Simulation summary

crystal  symmetry  theory  result
Ag$_2$BaGeSe$_2$S$_2$  C2  r²SCAN+rVV10  rms displacement along one axis at 0 K (Ag) 0.055 Å; rms displacement along one axis at 0 K (Ba) 0.042 Å; rms displacement along one axis at 0 K (Ge) 0.042 Å; rms displacement along one axis at 0 K (Se) 0.046 Å; rms displacement along one axis at 0 K (S) 0.056 Å
CdCu$_2$GeSe$_2$S$_2$  C2  r2SCAN  rms displacement along one axis at 0 K (Cu) 0.054 Å; rms displacement along one axis at 0 K (Cd) 0.046 Å; rms displacement along one axis at 0 K (Ge) 0.041 Å; rms displacement along one axis at 0 K (Se) 0.043 Å; rms displacement along one axis at 0 K (S) 0.051 Å
In$_2$Cu$_2$Se$_3$S  C2  r2SCAN  rms displacement along one axis at 0 K (Cu) 0.055 Å; rms displacement along one axis at 0 K (In) 0.042 Å; rms displacement along one axis at 0 K (Se) 0.043 Å; rms displacement along one axis at 0 K (S) 0.051 Å
ZnAg$_2$SiO$_4$  Pc  r2SCAN  rms displacement along one axis at 0 K (Ag) 0.051 Å; rms displacement along one axis at 0 K (Zn) 0.045 Å; rms displacement along one axis at 0 K (Si) 0.044 Å; rms displacement along one axis at 0 K (O) 0.060 Å
Sr5As2OSe  Cmc21  r²SCAN+rVV10  rms displacement along one axis at 0 K (Sr) 0.045 Å; rms displacement along one axis at 0 K (As) 0.046 Å; rms displacement along one axis at 0 K (O) 0.065 Å; rms displacement along one axis at 0 K (Se) 0.045 Å
RuMnCaO$_6$  P312  r²SCAN+U  rms displacement along one axis at 0 K (Ca) 0.051 Å; rms displacement along one axis at 0 K (Mn) 0.040 Å; rms displacement along one axis at 0 K (Ru) 0.034 Å; rms displacement along one axis at 0 K (O) 0.057 Å
Ge$_2$TeSe  Pm  r²SCAN+rVV10  rms displacement along one axis at 0 K (Ge) 0.049 Å; rms displacement along one axis at 0 K (Te) 0.040 Å; rms displacement along one axis at 0 K (Se) 0.048 Å
HgMgSe$_2$  P3m1  r²SCAN+rVV10  rms displacement along one axis at 0 K (Mg) 0.063 Å; rms displacement along one axis at 0 K (Hg) 0.049 Å; rms displacement along one axis at 0 K (Se) 0.048 Å